Computed values

We ran HSE06 at r²SCAN's lattice on a pair made of vanadium substituting for Si and H in an interstitial position in 4H-silicon carbide (4H host, defect charge +1, C1 with pseudo-Cs symmetry) and found that its hydrogen–carbon bond distance in the defect center is 1.095 Å.
We ran PBEsol at r²SCAN's lattice on a pair made of C substituting for O and H in an interstitial position (C$_{O}$–H$_{i}$) in alpha-alumina (R$\bar{3}$c) (charge state 0, C1 symmetry) and found that its hydrogen–carbon bond distance in the defect center is 1.102 Å.